Simulation summary

Hf3B2 (P4/mbm) by DFT-r2SCAN => average volume per atom 14.5 Å^3/atom
C2H4N2O2 (P2_1/c) by vdW-DF-cx => harmonic mean of the directional hole effective masses 2.815 m_0
Bi5InBa2 (I4mm), under uniaxial strain of -3.6% in the [110] direction by DFT-PBEsol => average volume per atom 32.1 Å^3/atom
Cd2Ca3Ge4 (C2/m) by SCAN => calculated bandgap 0.00 eV
C6H8N2O2 (P2_1/c), under 2 GPa pressure by r²SCAN+D3(BJ)-ATM => calculated minimum direct band gap 2.409 eV
hcp nickel (P6_3/mmc) by PBEsol+SOC => magnetic moment 0.62 μB/atom [expt.: Ni (fcc, Fm-3m): saturation moment per atom 0.62 μB]
Ga2Cr5Ti (P-4m2) by DFT-HSE06 (remark: doubtful: it includes the strain energy of another functional's geometry) => heat of formation 0.63 eV per atom
ZnV3 (Pm-3m), nonmagnetic calculation by DFT (LDA) (remark: doubtful: it includes the strain energy of another functional's geometry) => total energy referenced to the ferromagnetically initialised calculation -0.35 meV per V atom